First-principles data

Calculations on tetragonal MgTiN2 (I41/amd) with DFT-LDA yield a cell volume per atom of 9.3 A^3/atom. With r²SCAN, we obtain for tetragonal Li2CdI4 (I-42m) a cell volume per atom of 37.5 A^3/atom.